Calculated properties

| compound | symmetry | method | remark | formation energy referenced to the Pm phases of MgZnO2 and CdZnO2 [meV/atom] |
|---|---|---|---|---|
| MgCd2Zn3O6 | Pm, No. 6 | DFT-PBE | doubtful: the cell and its end members may not have kept one structure | 42.97 |